First-principles data

We ran r2SCAN+D3(BJ) on cubic K2SiF6 (remark: doubtful) and found that its hole mass (harmonic mean over directions) is 6.471 m_e.
We ran r2SCAN on LaPb2TaO6 (Pmm2) (remark: doubtful) and found that its hole mass (harmonic mean over directions) is 0.902 m_e.
We ran LDA on a two-dimensional crystal of SiF4 (remark: doubtful) and found that its hole mass (harmonic mean over directions) is 4.592 m_e.
We ran r2SCAN on Al2SbAs (No. 115) and found that its hole mass (harmonic mean over directions) is 0.224 m_e, its shear modulus (Hill average) is 37.83 GPa, its Young's modulus (Hill average) is 94.93 GPa, its elastic constant C11 is 122.1 GPa and its elastic constant C12 is 24.51 GPa.
We ran r2SCAN+SOC on YSc2InN4 (No. 139) (in the YSc2GaN4 lattice) and found that its hole mass (harmonic mean over directions) is 0.598 m_e.
When Cu2ZnHfSe4 (No. 82) (ε_[001] = +2%, uniaxial) is calculated with PBEsol, the hole mass (harmonic mean over directions) is 0.672 m_e, the energy relative to the unstrained cell is 0.995 meV/atom and the uniaxial stress, positive in tension is 0.738 GPa.
When rhombohedral BiFeO3 (R3c) (+1.2% biaxial strain in the (0001) plane) is calculated with PBEsol (remark: doubtful), the hole mass (harmonic mean over directions) is 3.344 m_e.
We ran PBEsol on ScTaO4 (No. 4) (remark: doubtful) and found that its hole mass (harmonic mean over directions) is 3.436 m_e.
We ran LDA on Na6Cl5I (No. 65) (under biaxial strain of +1.5% in the (001) plane) (remark: doubtful) and found that its hole mass (harmonic mean over directions) is 1.246 m_e.
When Sc2InAl3Mg3O12 (No. 8) (under biaxial strain of +1% in the (001) plane) is calculated with r2SCAN (remark: doubtful), the hole mass (harmonic mean over directions) is 2.374 m_e.
When a two-dimensional crystal of CuF2 (biaxial strain ε∥ = +2.4%) is calculated with PBE, the hole mass (harmonic mean over directions) is 1.699 m_e, the largest spin moment on one atom is 0.707 μB, the energy relative to the unstrained cell is 2.873 meV/atom and the mean in-plane stress, positive in tension is 0.886 N/m.
We ran PBE on LiHZnP2O7 (P-1) (remark: doubtful) and found that its hole mass (harmonic mean over directions) is 5.657 m_e.
When β-Sn3N4 (No. 176) is calculated with r2SCAN+D3(BJ) (remark: doubtful), the hole mass (harmonic mean over directions) is 2.595 m_e.
When ScInN2 (No. 166) is calculated with WC, the hole mass (harmonic mean over directions) is 0.414 m_e.
We ran r2SCAN on YTaO4 (No. 115) and found that its hole mass (harmonic mean over directions) is 1.377 m_e.
When GeSi2O6 (C2) (+1% biaxial strain in the (001) plane) is calculated with PBEsol (remark: doubtful), the hole mass (harmonic mean over directions) is 3.402 m_e.